Simulation summary

PBEsol on rescaled r2SCAN geometries (VASP) gives Si-site V at the (111) ISF in cubic silicon carbide (space group #216) (net charge +1, measured from its energy in the bulk on whichever side of the polar fault is lower in energy) (remark: not checked against measurements; uncertain by about 0.01 eV from the potential step across the fault) a site energy (0.3 Å from the fault's middle towards the cation face, in hexagonal stacking) of 0.158 eV, a site energy (2.2 Å from the fault's middle towards the anion face, in hexagonal stacking) of 0.221 eV and a site energy (2.8 Å from the fault's middle towards the cation face, in cubic stacking) of 0.056 eV.